[r2SCAN] OsTm₂B₆ (space group Pbam): L* value = 73, redness (a*) = -1, CIELAB b* = 0.00, C* = 1
[r2SCAN] Ru₃Sc₃Pa (space group R3m): L* value = 78, redness (a*) = -1, CIELAB b* = 1, C* = 1
[r2SCAN] SrZn2Al3 (space group P6/mmm): L* value = 85, redness (a*) = 2, CIELAB b* = -2, C* = 3
[r2SCAN] Pb₃Lu₅ (space group P6₃/mcm): L* value = 78, redness (a*) = 0.00, CIELAB b* = 1, C* = 1
[r2SCAN] Mg3TaPd12 (space group P4/mmm): L* value = 83, redness (a*) = -1, CIELAB b* = 5, C* = 6
[r2SCAN] NbVNi (space group Amm2): L* value = 82, redness (a*) = 1, CIELAB b* = 0.00, C* = 1
[r2SCAN+rVV10] InLa₆Se₅ (space group C2/m): L* value = 63, redness (a*) = -6, CIELAB b* = 13, C* = 15
[r2SCAN+rVV10] C (space group P6₃/mmc): L* value = 56, redness (a*) = 1, CIELAB b* = 1, C* = 1
[r2SCAN+rVV10] InBi2 (space group I4/mmm): L* value = 87, redness (a*) = 0.00, CIELAB b* = -4, C* = 4
[r2SCAN] NiCuZnAl (space group F-43m): L* value = 66, redness (a*) = 25, CIELAB b* = -13, C* = 28
[r2SCAN+rVV10] RhBa₄I₄ (space group C2/m): L* value = 54, redness (a*) = 2, CIELAB b* = 6, C* = 6
[r2SCAN] InRhCa (space group Pnma): L* value = 81, redness (a*) = 0.00, CIELAB b* = 4, C* = 4
[r2SCAN] Sn₄InZn₃Sr₂ (space group P4̄m2): L* value = 80, redness (a*) = 1, CIELAB b* = -3, C* = 3
[r2SCAN] InZnTi₄C₂ (space group P6̄m2): L* value = 73, redness (a*) = -1, CIELAB b* = -1, C* = 2
[r2SCAN] AuPd₃YB (space group P6/mmm): L* value = 80, redness (a*) = 2, CIELAB b* = 6, C* = 6
[r2SCAN] Pd3Au2Sb2 (space group C2/m): L* value = 79, redness (a*) = 2, CIELAB b* = 1, C* = 2
[r2SCAN] Ca4Ag2In (space group P63/mmc): L* value = 83, redness (a*) = 2, CIELAB b* = 14, C* = 14
[r2SCAN] V₂Ac₃N₆ (space group I4/mmm): L* value = 66, redness (a*) = -1, CIELAB b* = 0.00, C* = 1
[r2SCAN] Ga₂SrBa₂ (space group Immm): L* value = 73, redness (a*) = 2, CIELAB b* = 2, C* = 3
[r2SCAN] C14 Zn₂Ti: L* value = 78, redness (a*) = 0.00, CIELAB b* = 4, C* = 4
[r2SCAN+U] Ti₂LaBaO₆ (space group P4/mmm): L* value = 39, redness (a*) = -5, CIELAB b* = -5, C* = 7
[r2SCAN] Pd₃ZrSc (space group C2/m): L* value = 70, redness (a*) = 5, CIELAB b* = -2, C* = 6
[r2SCAN] Pt₂Sc₃Y (space group Pmc2₁): L* value = 75, redness (a*) = 1, CIELAB b* = 9, C* = 9
[r2SCAN] TlPr₃ (space group Pm3̄m): L* value = 83, redness (a*) = -2, CIELAB b* = 11, C* = 12
[r2SCAN] Al₃Zn₃Sc₂ (space group Amm2): L* value = 81, redness (a*) = -1, CIELAB b* = 6, C* = 6
[r2SCAN] ZrHf₄Mg₂ (space group Cmmm): L* value = 81, redness (a*) = 3, CIELAB b* = 1, C* = 3
[r2SCAN] WPd4 (space group R-3m): L* value = 87, redness (a*) = 1, CIELAB b* = 3, C* = 3
[r2SCAN] AlAcIO₆ (space group P312): L* value = 44, redness (a*) = 1, CIELAB b* = -5, C* = 5
[r2SCAN] Pd₂Sr₃O₅ (space group Immm): L* value = 58, redness (a*) = -6, CIELAB b* = 7, C* = 9
[r2SCAN] PdPt9Sn2 (space group P4/mmm): L* value = 83, redness (a*) = -1, CIELAB b* = 5, C* = 5
[r2SCAN] Ga₅In₃ (space group P4/mmm): L* value = 97, redness (a*) = 0.00, CIELAB b* = 1, C* = 1
[r2SCAN] Ta3Nb4Rh (space group P4/mmm): L* value = 83, redness (a*) = 0.00, CIELAB b* = 11, C* = 11